| Crystal | Symmetry | Case | Theory | Result |
|---|---|---|---|---|
| europium gold phosphide (EuAuP) | I-4m2, No. 119 | - | PBEsol | C13 65.60 GPa; C33 162.5 GPa; C44 33.47 GPa; maximum site-projected spin moment 6.785 μB; isotropic Poisson ratio (VRH) 0.316; isotropic aggregate VP 3.668 km/s |
| Sr2AlNbO6 | Fm-3m | +1.5% biaxial strain in the (001) plane | PET-OMat-S (machine-learned potential) | mean atomic volume 12.5 Å3/atom |